## single gas-phase pair of neutral Kr and Hg atoms, lowest electronic state found, classical scattering by the repulsive part of the potential, by centre-of-mass energy
scalar-relativistic MP2 results
remark: not checked against measurements
MTCS at 100 eV: 5.32 Å²
MTCS at 300 eV: 3.40 Å²
MTCS at 1000 eV: 1.94 Å²
MTCS at 3000 eV: 1.06 Å²

## an isolated pair of neutral Cr and Ge atoms, lowest electronic state found, classical scattering by the repulsive part of the potential, by centre-of-mass energy
scalar-relativistic PBE0 results
remark: not checked against measurements
MTCS at 100 eV: 3.68 Å²
MTCS at 300 eV: 2.24 Å²
MTCS at 1000 eV: 1.13 Å²
MTCS at 3000 eV: 0.580 Å²

## single gas-phase pair of neutral P and Ir atoms, lowest electronic state found, classical scattering by the repulsive part of the potential, by centre-of-mass energy
scalar-relativistic CCSD(T) results
remark: not checked against measurements
MTCS at 100 eV: 3.92 Å²
MTCS at 300 eV: 2.51 Å²
MTCS at 1000 eV: 1.34 Å²

## single gas-phase pair of neutral Kr and Zr atoms, lowest electronic state found, classical scattering by the repulsive part of the potential, by centre-of-mass energy
scalar-relativistic CCSD(T) results
remark: not checked against measurements
MTCS at 100 eV: 5.09 Å²
MTCS at 300 eV: 3.06 Å²
MTCS at 1000 eV: 1.58 Å²
MTCS at 3000 eV: 0.828 Å²